* β-gallium sesquioxide [C2/m], vanadium-on-Ga substitution, S = 1/2 center of charge +1 and roughly Cs symmetry, on the Ga site coordinated by 6 O at 2.00 Å on average: r²SCAN on HSE06 geometries integrated spin density summed over all Ga sites 0.03 electrons, integrated spin density summed over all O sites -0.02 electrons, integrated spin density summed over all V sites 0.99 electrons
* hafnium zirconate [Pc], v_O-Mg_Hf, ferroelectric orthorhombic phase with alternating (001) planes of Hf and Zr, q = -1, S = 1/2, at the O site neighboring 2 Hf and 1 Zr at 2.11 Å on average, near-C1 symmetry: r²SCAN on HSE06 geometries integrated spin density summed over all Hf sites 0.20 electrons, integrated spin density summed over all Mg sites 0.11 electrons, integrated spin density summed over all O sites 0.36 electrons, integrated spin density summed over all Zr sites 0.34 electrons
* oxygen vacancy near the HfSiO4/Si(001) interface, 2.7 Å into the amorphous HfSiO4 from interface 1, the upper (001) face of Si against HfSiO4, total charge 0, reaction: the O vacancy + H2 → 2 H on its cations: HISS (remark: one path at one site in one model; an end point may not be fully relaxed; not checked against measurements) initial-state energy, EIS, with the lone neutral site and H2 in the gas phase as the energy zero 0.15 eV
* polar-face SiO2/4H-SiC structure with one Si atom near the interface replaced by Sn, 1.2 Å into the amorphous SiO2 from interface 2, the C face, (000-1), of 4H-SiC against SiO2, at a site bonded to 1 C + 3 O, Fermi level at the VBM of 4H-SiC, against grey Sn and Si: r2SCAN meta-GGA (remark: one site in one model; includes a wider rearrangement of the stack; its depth differs with its charge; not checked against measurements) formation energy for a defect charge of -1 7.06 eV, formation energy for a defect charge of -2 9.49 eV
* clean InP(110) slab, reaction AsH2C(CH3)3(g) → AsHC(CH3)3* + H* (dissociative adsorption; AsHC(CH3)3 goes to the In atom and H to the P atom) at two top atoms that face each other across a trough (bare In and bare P), calculated in a cell of 1.47 square nanometers: RPBE//r²SCAN+rVV10 (remark: not checked against measurements) pre-reaction adsorption energy (negative = energetically favorable) -0.12 eV, relative energy of the product (non-interacting reactants taken as zero) -0.01 eV
* cubic Y2O3 [Ia-3], Al on Y's site next to N on O's site, charge +3, on the Y site with 6 O at 2.25 to 2.33 Å, atom: Y with 5 O at 2.15 to 2.31 Å and 1 N at 2.65 Å, 2.4 Å from the defect: r²SCAN ΔSCF (remark: such values missed their lab check, which had only other elements) Y 3d binding energy shift with respect to the corresponding site in the pristine bulk 0.97 eV, Y 3d core-level shift with respect to the site-averaged pristine bulk value 0.95 eV, initial-state component of the yttrium 3d XPS chemical shift, referenced to the same crystallographic site in the defect-free host 1.01 eV, ΔEB(Y 3d) due to final-state effects (vs. the same site in the pristine host) -0.04 eV
* S substitution for Al at the Al-terminated θ-CuAl2(001) ∥ Ta-terminated WC-type TaN(0001) CSL interface, most open Al site, solute density 1/1.08 nm⁻², coincidence cell 3:15, twist 15°, ε(TaN) = 0.1%, -3.7%: r2SCAN meta-GGA (remark: not checked against measurements; an idealized interface, with no sites tried inside the TaN) solute binding energy relative to a substitutional site in bulk CuAl2, negative if bound -0.51 eV
* an O vacancy with added NH near the interface of SiO2 on Si(001) (model 2), 0.2 Å into the amorphous SiO2 from interface 1: r2SCAN meta-GGA (remark: one site in one model; this method missed its lab check) d(N-H), q = 0 1.015 Å, harmonic-approximation N-H stretch wavenumber ν̃ at q = 0 3510 cm⁻¹, anharmonic N-H stretch vibration wavenumber, q = 0 3365 cm⁻¹, harmonic vibrational frequency of the N-D stretch, charge 0 2565 cm⁻¹, anharmonic N-D LVM wavenumber, q = 0 2487 cm⁻¹
* Ta(CH3)3(OH)Cl + H2O → Ta(CH3)3(OH)2 + HCl (gas-phase protonolysis): PW6B95-D3(BJ)//ωB97X-D3(BJ) (remark: the same calculation in ωB97M-V missed its lab check on activation energies) activation enthalpy ΔH‡ at 298 K for the singlet pathway from isolated reactants 31.3 kJ mol⁻¹
* bare TiN(100), one impact of a neutral 25 eV Xe atom, incident along the normal, on a line that passes 1.08 Å from N at the top and 1.12 Å from Ti 0.2 Å below the top, slab at 0 K, depths below the host's highest atom, negative above it: r²SCAN molecular dynamics (remark: one trajectory, not a mean) change in potential energy ΔU at t = 1.3 fs -0.05 eV, change in potential energy ΔU at t = 11.6 fs -0.07 eV, change in potential energy ΔU at t = 22.3 fs 0.05 eV, change in potential energy ΔU at t = 33.1 fs 0.99 eV, change in potential energy ΔU at t = 44.4 fs 5.08 eV, change in potential energy ΔU at t = 55 fs 11.06 eV
* IrSi [Pnma], V migration by the interstitial mechanism, axes b < a < c: PBEsol on r²SCAN geometries (remark: not checked against measurements) barrier to long-range 3D migration 1.63 eV, formation energy of the highest transition state for V migration, referenced to bulk V 3.47 eV
* SiH3SiH2SiH2 on Ni/Si-terminated NiSi(111) + 1.3 iPr-amd/nm² precoverage, 1.54 nm² cell, iPr-amd: N,N'-diisopropylacetamidinate: optB88-vdW//rev-vdW-DF2 (remark: the same calculation in rev-vdW-DF2 missed its lab check on clean surfaces) formation energy ΔEf with respect to gaseous SiH4 and H2 -0.98 eV
* Mo(110), with half a layer of O in threefold hollows (2×1), one impact of a neutral 50 eV Ar atom, incident at 75° from the normal, on a line that passes 1.77 Å from O 1.1 Å above the top and 0.94 Å from O 1.1 Å above the top, slab at 0 K: RPBE on r²SCAN geometries (remark: not checked against measurements; one trajectory, not a mean) ΔE from the pre-impact slab and free projectile to the relaxed slab and everything that left it, at rest 0.37 eV
* reaction Al(CH3)3* → Al(CH3)2* + CH3* on Al/Co-terminated CoAl(110) precovered with 3.3 CH2CHCH2 per nm², 0.91 nm² of surface per periodic cell: r²SCAN+rVV10//rev-vdW-DF2 (remark: this method puts whole depositions too far uphill; the slab's lower magnetic state isn't used) reaction energy with each species adsorbed separately -1.01 eV
* aqueous-phase oxidation by the HO2⁻ anion of the Ge–H bond in SiGe modeled as a Ge(GeH3)(SiH3)2–H cluster, etchant conc. 1 M, single-step oxidation, 3 added explicit H₂O: ωB97M-V/C-PCM//B3LYP-D4 (remark: this method missed its lab check; the change with temperature is unreliable; probably too high, as this functional overestimates saddles with a long O-O bond; ωB97M-V's barriers for Ge and SiGe are far above those from measured etch rates) decadic logarithm of the Eyring–Polanyi rate per bond in s⁻¹ at 80 °C with etchant at 1 mol dm⁻³ -9.1
* cubic diindium trioxide, v_In-Ti_In, charge -2, on the In site with 6 O at 2.18 Å and the In site with 6 O at 2.13 to 2.23 Å, atom: O with 1 Ti at 1.93 Å and 2 In at 2.09 to 2.12 Å, 1.9 Å from the defect: r2SCAN meta-GGA ground-state Bader charge of O -1.21 e, Bader charge difference Δq of O (defective minus pristine crystal) 0.08 e
* amorphous InGaO_x (In/Ga = 1/2), O atom (neighbours Ga at 1.80 Å (which has 4 O), Ga at 1.85 Å (4 O), In at 2.39 Å (6 O)), defect-free, melt-quenched sample 6, broadened by 1 eV, energy scale aligned to the experimental peak of ZnO: r²SCAN with a full core hole (remark: not checked against measurements; a learned potential made the glass) O K-edge XANES peak height (absolute cross section, peak 1 of 3) 1.40 Mb, σ_peak (O K-edge, 2nd of 3 peaks) 0.61 Mb, maximum cross-section of the 3rd of 3 peaks in the O K-edge absorption spectrum 0.35 Mb
* the reaction CH2CH2NCH2* → CH2CHNCH2* + H* on Al-terminated Ni2Al3(10-11): optB88-vdW//rev-vdW-DF2 (remark: the same calculation in rev-vdW-DF2 missed its lab check) activation energy from the adsorbed reactant 0.39 eV
* gaseous Mo(EtCp)(CO)2, name: dicarbonyl(ethylcyclopentadienyl)molybdenum: G0W0@ωB97X-D3(BJ)//ωB97X-D3(BJ) (remark: not checked against measurements) ionisation energy of occupied level 1, counted from the highest, degenerate levels grouped 7.0 eV, ionisation energy of occupied level 2, counted from the highest, degenerate levels grouped 7.3 eV, ionisation energy of occupied level 3, counted from the highest, degenerate levels grouped 7.6 eV, ionisation energy of occupied level 4, counted from the highest, degenerate levels grouped 9.4 eV, ionisation energy of occupied level 5, counted from the highest, degenerate levels grouped 9.6 eV, ionisation energy of occupied level 6, counted from the highest, degenerate levels grouped 12.6 eV
* hydrogen-terminated Si0.5Ge0.5 (100) in the 2×1 reconstruction with singly capped dimer atoms, recoil ejection of Si from the surface, kick along the outward normal to the Si atom, which has 3 Si-Ge and 1 Si-Si bonds to the surface and lies 2.69 Å below the highest atom, 1.22 nm² cell at 0 K: r²SCAN molecular dynamics (remark: not checked against measurements; it probably has to squeeze past another atom; from the kinematics of one elastic head-on hit from behind, so not a sputtering threshold) lowest helium ion kinetic energy that can impart the threshold recoil 25.9 eV, lowest neon ion kinetic energy that can impart the threshold recoil 11.6 eV, lowest argon ion kinetic energy that can impart the threshold recoil 11.7 eV, lowest krypton ion kinetic energy that can impart the threshold recoil 15.0 eV, lowest xenon ion kinetic energy that can impart the threshold recoil 19.5 eV, minimum electron kinetic energy needed to reach the recoil threshold 128 keV
* S-decorated O vacancy near the interface of amorphous La2O3 on amorphous SiO2, at a depth of 1.8 Å in amorphous La2O3 from interface 1: HSE06 hybrid DFT (remark: one site in one model; the passivant doesn't stay bonded at the defect; the defect moves or rebonds away from this site; includes a wider rearrangement of the stack; an unsure charge correction; its depth differs with its charge; this method missed its lab check) (+6/+2) charge transition level above the VBM of amorphous La2O3 2.36 eV
* ZnSe (F-43m) with In replacing 1.56% of the Zn atoms (3.4×10²⁰ cm⁻³), periodically repeated neutral dopants, lattice constants fixed at the undoped r2SCAN values, no SOC: LAK on r²SCAN geometries (remark: not checked against measurements; its carriers are neither clearly free nor bound) doping-induced shift of the lowest sublevel of the split conduction band edge (majority spin) -0.118 eV, spectral weight of the lowest sublevel of the split conduction band edge (majority spin) 86 %, shift ΔE of the second-lowest CBM-derived majority-spin level upon doping 0.431 eV, percentage spectral weight of the second-lowest split CBM level, majority-spin channel 13 %
* amorphous In-Zn oxide (In:Zn = 2:1), In atom (bonded to 6 O; to 5 O without the defect; 3.62 Å from the defect) at an O vacancy (charge +2; the missing O was bonded to 2 In and 2 Zn; nearest metals Zn at 2.0 Å, In at 2.2 Å, Zn at 2.3 Å, In at 2.4 Å and In at 3.6 Å): r2SCAN meta-GGA (remark: such values missed their lab check, which had only other elements; a learned potential made the glass; includes a lasting rearrangement of the glass) QCC C_Q for In-115 195 MHz, quadrupolar asymmetry parameter ηQ 0.68
* the reaction HCOOH* → COOH* + H* on Ru(10-15) precovered with 1.2 dmbd per nm², 1.69 nm² cell, dmbd: 2,3-dimethylbutadiene: RPBE//rev-vdW-DF2 (remark: an adsorbed state may be short-lived) activation energy from the adsorbed reactant 0.38 eV
* Cu2O [Pn-3m], Zn on Cu's site next to Zn on Cu's site, charge 0, atom: Zn with 2 O at 1.96 Å and 1 Zn at 2.34 Å, part of the defect: r2SCAN meta-GGA ground-state Bader charge of Zn 0.69 e
* sapphire (aluminum(III) oxide), Ta_i, total spin moment of 1 μB in the +4 charge state and 0 μB in the +3 charge state: DD-r²SCAN (remark: the same atoms are lower as another defect; an unsure charge correction) trap level Et − Ev (4+/3+) 4.82 eV, trap depth Ec − Et (4+/3+) 5.33 eV
* adsorbate-free InAs(110), reaction NH3(g) → NH2* + H* (dissociative adsorption; NH2 goes to the In atom and H to the As atom) at two bonded surface atoms (bare In and bare As), cell cross-section 1.57 nm² parallel to the surface: r²SCAN+rVV10 change in activation energy on including ZPE, with the adsorbed state as the initial state -0.22 eV, ZPE correction to the apparent activation barrier, measured from the separated reactants -0.12 eV, ΔZPE_ads before reaction 0.11 eV, change in zero-point energy from the separated reactants to the product -0.08 eV
* Hf0.5Zr0.5O2 (Pca2₁) doped with Sn at 6.25% of the cation sublattice, film constrained in plane to the (111) net of the polar phase, biaxially strained by -2%, own lowest-energy orientation, alloy modeled by one Hf15Zr15Sn2O64 SQS: HSE06 on r²SCAN+rVV10 geometries (remark: not checked against measurements) E_HOMO − E_HOMO(polar Pca2_1 film), anion-aligned 0.00 eV, CBO with respect to the polar Pca21 film, aligned at the anions 0.00 eV
* Al(CH3)2Cl adsorbate on the NiAl(110) slab with mixed Al–Ni termination and a pre-existing adlayer of 3.2 CH2CHCH2 units per nm², 0.94 nm² of surface per periodic cell: r²SCAN+rVV10//rev-vdW-DF2 (remark: the same calculation in rev-vdW-DF2 missed its lab check on clean surfaces) E_ads (negative if bound) -1.40 eV, change in E_ads with respect to the pristine surface (positive = less strongly bound) -0.12 eV
* O interstitial near the o-Hf0.5Zr0.5O2(100)/a-SiO2 interface, distance to interface 1 = 4.8 Å, in a-SiO2, CN(Si) = 2 at q = 0, CN(Si) = 2 at q = -2: HSE06 hybrid DFT (remark: one site in one model; the defect moves or rebonds away from this site; its depth differs with its charge) total spin moment in charge state -2 0.00 μB, nearest-neighbor distance of the O atom, to Si, charge state -2 1.586 Å, IAO-based partial atomic charge on O at total charge -2 -0.92 e
* the reaction C2H5* → C2H4* + H* on Al-terminated Al3Ta(110) precovered with 4.3 C2H5 per nm², 1.4 nm² cell: harmonic transition-state theory on r²SCAN+rVV10//rev-vdW-DF2 (remark: the same calculation in rev-vdW-DF2 missed its lab check on clean surfaces' barriers) log10 k_fwd (s⁻¹) at 200 °C 1.9, log10 k_fwd (s⁻¹) at 300 °C 3.8, log10 k_fwd (s⁻¹) at 400 °C 5.1, common logarithm of the rate constant of the back reaction in s⁻¹ per site, at 300 °C and unit coverages 3.6
* amorphous InZnO_x (In/Zn = 1/5), O atom (bonded to 4 Zn at 1.95 to 2.01 Å), pristine, quenched model 4: LAK on r²SCAN geometries (remark: such values missed their lab check; a learned potential made the glass) NQCC C_Q for ¹⁷O -1.19 MHz